Within r2SCAN shifted to the HSE06 gap, Ag2MoO4 [Fd-3m] is found to have a direct-transition absorption onset at α = 10 × 10⁴ cm⁻¹ of 4.14 eV, a direct absorption coefficient at 589 nm of 0.00 per μm and an ideal solar cell efficiency for a 0.5 μm thick absorber with direct absorption only of 0.0 %.